r2SCAN run on Fe5NiRh3Ga in Amm2 finished: largest atomic moment = 3.30 μB, magnetisation = 1.68 T, size of the spin polarisation at Fermi level = 68 %, lead of parallel spins over the best other order = 30 meV per magnetic atom